Calculated properties

Calculations on the barium lanthanum sulfide BaLa5S8 [I-4, No. 82] with r2SCAN yield an elastic constant C33 of 125.7 GPa, an elastic constant C44 of 31.91 GPa, a Poisson's ratio (Hill average) of 0.299, a longitudinal speed of sound in a polycrystal of 4.683 km/s, a transverse speed of sound in a polycrystal of 2.509 km/s and an elastic Debye temperature of 286.0 K.